Computed values

| compound | symmetry | method | remark | enthalpy of mixing ΔH_mix from the I-4m2 end members HfZrSi2O8 and HfZrGe2O8 [meV atom⁻¹] |
|---|---|---|---|---|
| HfZrSiGeO8 | I-4m2, tetragonal | PBEsol | doubtful: it includes the strain energy of another functional's geometry | 6.108 |